Computed values

| Compound | Space group | Case | Method | Remark | Result |
|---|---|---|---|---|---|
| dissociation of adsorbed AlBr3 into AlBr2* and Br* on Al-terminated Al3Ti(110) | - | - | optB88-vdW//rev-vdW-DF2 | this method puts whole depositions too far uphill | surface reaction energy ΔE, each adsorbate in its own cell 0.08 eV |
| Ruddlesden-Popper-type Sr3Ti2O7 | - | (001) film clamped to the lattice of SrMoO3, space group Fmm2, the ideal Ruddlesden-Popper cell's axes a ≤ b | PBEsol on r2SCAN+rVV10 geometries | this method missed its lab check; functionals give different space groups | optical dielectric constant along the a axis 5.36; high-frequency dielectric constant along b 5.36; clamped-ion dielectric constant in the c direction 5.25 |
| clean (0001)-oriented α-Al2O3 surface | - | Br atom (bonded to Al of the surface) of reacted HBr (split into Br (on Al) and H (on O)), coverage = 0.73/nm2 | r2SCAN on r2SCAN+rVV10 geometries | other products may be lower | initial-state Bader charge of Br (no core hole) -0.81 e; Bader charge of Br with the core hole (hole charge included) 0.06 e; adsorbate Bader electron gain in the core-hole state (overstates charge transfer) 0.14 |
| H elimination from cyclo[CH2CH2CH2CHCHCH]* on Mo(110) to give chd* + H* | - | chd: 1,3-cyclohexadiene | rev-vdW-DF2 | this method missed its lab check | E_a from the adsorbed reactant 0.31 eV |
| the gas-phase dissociation Ru(OAc)⁺ → Ru + OAc⁺ (rearranged) | - | - | ωB97M-V//ωB97X-D3(BJ) | not checked against measurements; an atom's spin-orbit lowering may be too small | energy of dissociation at 0 K 4.14 eV |
| the asymmetric 35.4° grain boundary (1 -4 1)/(-11 -4 5) (Σ27) in fcc Cu | - | - | PBEsol + Landauer transport | the same calculation in r2SCAN missed its lab check | RA product 0.168 fΩ m²; electron reflection coefficient R (mean) 16.0 %; Landauer G/A 0.9524 ×10¹⁵ S/m² |
| transfer of the cyclic CH2CHCHCHCHCH ligand from adsorbed Ru(cyclo[CH2CHCHCHCHCH])(CO)3 to the Ru(10-11) surface, giving Ru(CO)3* and cyclo[CH2CHCHCHCHCH]* | - | - | rev-vdW-DF2 | this method missed its lab check; the barrier may be too low, as DFT didn't follow the whole path | E_a from the adsorbed reactant 0.20 eV |
| the gas-phase dissociation TaCl3(OMe)⁺ → TaCl2(OMe) + Cl⁺ | - | - | ωB97M-V//ωB97X-D3(BJ) | not checked against measurements; spin-contaminated | energy of dissociation at 0 K 10.70 eV |
| the aqueous cleavage of the Si-O bond of Si(OSiH3)3-OH (a cluster model of SiO2) by acetic acid | - | 3 further explicit waters, etchant at 1 mol/L, associative path | PBE0-D3(BJ)/SMD//B3LYP-D4 | this method missed its lab check | G(reactant complex) − G(separated reactants) at 25 °C 13.2 kJ mol⁻¹; Gibbs energy of activation for TS1 measured from the separated reactants (Si-O formation and H transfer, 25 °C) 60.8 kJ mol⁻¹; free energy of the adduct intermediate relative to the isolated reactants at 25 °C 62.2 kJ mol⁻¹; Gibbs energy at 25 °C of the second transition state, where the silicon–oxygen bond breaks, referenced to infinitely separated reactants 72.3 kJ mol⁻¹; relative free energy of the product complex (PC) at 25 °C, with the sum of the isolated reactants set to zero 47.2 kJ mol⁻¹ |
| alpha-quartz SiO2 | P3221 | P on Si's site next to interstitial H, charge -1, spin 1/2, about C1 symmetry, nucleus: Si with 4 O at 1.59 to 1.63 Å, 2.96 Å from the atom with the most spin | r2SCAN on HSE06 geometries | this charge is never the stable one | net unpaired spin inside the atomic Voronoi polyhedron 0.002 electrons |
| amorphous silicon oxycarbide with 9% C and no H (modelled as Si42C10O64) | - | reaction Si-O + HCl → Si-Cl + H-O of one molecule with one Si-O bond, at one 1.7 Å bond picked for a low transition state, with the attacked Si bonded to 3 O and 1 C, and the leaving O to 2 Si at an angle of 125° to the bond | r2SCAN+rVV10 | not checked against measurements; the glass is a bond-switching model | energy of the molecular precursor state relative to the gas-phase molecule plus the empty glass -0.49 eV |
| monoclinic Al3YN4 | Cm, No. 8 | W_Al center, chemically ordered alloy, 2a site, 4 N neighbors, mean bond length 1.96 Å, elemental reservoirs | HSE06 | a hybrid suits this metal reservoir poorly; not checked against measurements | E_form (E_F at midgap) 3.02 eV; equilibrium charge state for a mid-gap Fermi level 2 e; formation energy at the VBM for charge state +3 -2.57 eV; formation energy at the VBM for charge state +2 -0.72 eV; formation energy at the VBM for charge state +1 1.90 eV; formation energy at the VBM for charge state -1 7.84 eV |
| reaction SiH2N(CH3)2* → N(CH3)2* + SiH2* on Si/Ti-terminated C54-TiSi2(131) (axes a < b < c) | - | - | optB88-vdW//rev-vdW-DF2 | not checked against measurements | surface reaction energy ΔE, each adsorbate in its own cell 0.03 eV |
| HfO2:Sm (Pca2₁, 18.8% cation-site substitution, 4.69% of O sites vacant for charge balance) | - | unstressed, one Hf26Sm6O61 special quasi-random structure, single-domain, long axis labelled 1, positive 3 along the polarization relative to the fluorite parent phase | HSE06 | not checked against measurements; the polar phase is strongly distorted | piezoelectric tensor element e33 -0.52 C/m²; piezoelectric tensor element e31 -0.44 C/m²; piezoelectric tensor element e32 -0.36 C/m²; piezoelectric tensor element e15 0.12 C/m²; piezoelectric tensor element e24 0.51 C/m² |
| N at the coincidence interface of Ir(111) with two sheets of graphene | - | one solute atom per 0.83 nm², matched at 13:16 surface cells, rotated by 13.9°, graphene strained by -0.5% and -0.5% | RPBE+D4 | the same calculation in r2SCAN missed its lab check; an idealized interface, with no sites tried inside the graphene | ΔW_sep per solute atom (Rice-Wang), solute on the Ir fracture surface, negative for embrittlement -0.19 eV |
| polar orthorhombic (Pca21) ZrO2 with Gd on 6.25% of the cation sites, Ge on 3.12% of the cation sites and compensating vacancies on 1.56% of the O sites | - | stress-free, one quasi-random Zr29Gd2GeO63 cell, single domain, axis 1 the long one and 3 along the polarization as counted from fluorite | LDA | not checked against measurements | piezoelectric modulus d31 0.0 pm/V; piezoelectric modulus d32 -2.9 pm/V; piezoelectric modulus d15 1.4 pm/V; piezoelectric modulus d24 11.5 pm/V |